With rev-vdW-DF2, we obtain for diffusion of the Si vacancy along the coincidence interface of Si-terminated CoSi2(111) with two sheets of graphene (surface cell ratio 3:7, relative rotation 10.9°, residual graphene strain 0.1% / 0.1%) (remark: the same calculation in r2SCAN missed its lab check; an idealized interface) an energy change on moving the defect from bulk CoSi$_{2}$ to the boundary (negative if energetically favourable) of -0.72 eV.

With r2SCAN, we obtain for diffusion of the Co self-interstitial along the Σ3 (112)[1-10] symmetric tilt grain boundary in fluorite CoSi2 (remark: not checked against measurements; not relaxed in its magnetic state) an energy change on moving the defect from bulk CoSi$_{2}$ to the boundary (negative if energetically favourable) of -0.27 eV.